First-principles data

interstitial O in amorphous InGaZnO4 (cooled at 3 K/ps), charge 0, as a peroxide ion, with O bonded to Ga at 1.89 Å, Zn at 2.01 Å, Ga at 2.27 Å, and O bonded to Ga at 1.96 Å, Zn at 2.26 Å / r²SCAN (remark: a learned potential made the glass) / r(O–O): 1.512 Å / maximum harmonic wavenumber ν̃_max of the defect atoms, host held fixed: 851 cm⁻¹ / average Bader charge of those O atoms: -0.72 e